Calculated properties

Within r²SCAN+D3(BJ), Zr4S2Se5Te (space group P3m1) (-1.5% biaxial strain in the (0001) plane) is found to have a cell length a of 3.720 Å, a c-axis lattice parameter of 24.88 Å, a volumetric mass density of 5.300 g/cc, an average nearest-neighbour interatomic distance of 2.653 Å, a minimum first-shell distance around Se of 2.648 Å and a maximum distance from Se to its first-shell neighbors of 2.692 Å.